Simulation summary

Crystal; Space group; Functional; Hole mass (harmonic mean over directions) [m_e]
CsSnI2Br; Pmmm; GGA-PBEsol; 0.278